According to AM05, TaTiNbW4Cr (R-3m) (R-3m order with 100% unlike pairs) (remark: doubtful: it includes the strain energy of another functional's geometry) has a relative energy vs. R3m ordering of -0.334 meV per atom.

At the RPA@r²SCAN level, SrLaAsSe (P21/m) shows a relative energy vs. R3m ordering of 1.929 meV per atom.

At the DFT-HSE06 level, Rb3TaSeTe3 (Cm) (Cm configuration, 53% heteroatomic pairs) (remark: doubtful: a label or description may not fit the structure that was computed) shows a relative energy vs. R3m ordering of -1.684 meV per atom.

According to DFT (LDA), Rb3K2CuAsP (R-3m) (R-3m configuration, 100% heteroatomic pairs) (remark: doubtful: it includes the strain energy of another functional's geometry) has a relative energy vs. R3m ordering of 0.003 meV per atom.

According to PET-OMat-S (machine-learned potential), Au2InSn (Pm) (Pm configuration, 100% heteroatomic pairs) has a relative energy vs. R3m ordering of 9.272 meV per atom.

According to DFT-HSE06, K3TaSeTe3 (Cm) (Cm configuration, 44% heteroatomic pairs) has a relative energy vs. R3m ordering of 4.963 meV per atom.

At the DFT-HSE06 level, Cs5AuAsP (R-3m) (R-3m configuration, 0% heteroatomic pairs) shows a relative energy vs. R3m ordering of 0.932 meV per atom.

At the DFT-HSE06 level, Mg3HgTeSe3 (Imm2) shows a relative energy vs. R3m ordering of 2.916 meV per atom.

According to DFT (LDA), Ag3NbSeTe3 (Ima2) (Cm order with 42% unlike pairs) (remark: doubtful: it includes the strain energy of another functional's geometry) has a relative energy vs. R3m ordering of 2.330 meV per atom.

At the HISS level, TaRuCu3Pt (Cm) (Cm configuration, 42% heteroatomic pairs) (remark: doubtful: it includes the strain energy of another functional's geometry) shows a relative energy vs. R3m ordering of 2.060 meV per atom.

According to DFT-r2SCAN, NbCo3NiAg (Cm) (Cm configuration, 42% heteroatomic pairs) (remark: doubtful) has a relative energy vs. R3m ordering of 9.933 meV per atom.

According to HSE12, AgInSe2 (R3m) (Pm configuration, 50% heteroatomic pairs) (remark: doubtful: it includes the strain energy of another functional's geometry) has a relative energy vs. R3m ordering of -0.094 meV per atom.

At the DFT-HSE06 level, KNa2Au3AsP (P1) (remark: doubtful: it includes the strain energy of another functional's geometry) shows a relative energy vs. R3m ordering of 0.661 meV per atom.

According to r²SCAN+SOC, RaSrSTe (P2/m) (Pm configuration, 67% heteroatomic pairs) (remark: doubtful: it includes the strain energy of another functional's geometry) has a relative energy vs. R3m ordering of 40.09 meV per atom.

According to DFT-HSE06, Be3ZnTe3S (Ima2) has a relative energy vs. R3m ordering of 4.011 meV per atom.

At the DFT (LDA) level, ZrPtNi3Pd (Cm) (Cm configuration, 42% heteroatomic pairs) (remark: doubtful: it includes the strain energy of another functional's geometry) shows a relative energy vs. R3m ordering of -5.488 meV per atom.

At the PBEsol+D3 level, BaSr3O3 (Imm2) (remark: doubtful: it includes the strain energy of another functional's geometry) shows a relative energy vs. R3m ordering of -2.024 meV per atom.

According to DFT-PBEsol, Rb3NbSe3Te (Cc) has a relative energy vs. R3m ordering of 1.870 meV per atom and a hole effective mass (harmonic mean over directions) of 1.700 m_0.

At the DFT-PBEsol level, Mg2CdZnS4 (Cm) (Cm-ordered) (remark: doubtful: it relaxed to a cell whose proportions differ from the given one's by over 8%) shows a relative energy vs. R3m ordering of -10.26 meV per atom.

According to SevenNet-0 (machine-learned potential), ZrTaCoNi3 (Cm) (Cm order with 33% unlike pairs) has a relative energy vs. R3m ordering of -8.472 meV per atom.

According to DFT-r2SCAN, PbGe3Te4 (Cm) has a relative energy vs. R3m ordering of -9.471 meV per atom.

At the rev-vdW-DF2 level, Bi3InS6 (R-3m) (R-3m configuration, 0% heteroatomic pairs) shows a relative energy vs. R3m ordering of 5.783 meV per atom.

At the AM05 level, Ga3AlN3P (Ima2) (remark: doubtful: it includes the strain energy of another functional's geometry) shows a relative energy vs. R3m ordering of 16.29 meV per atom.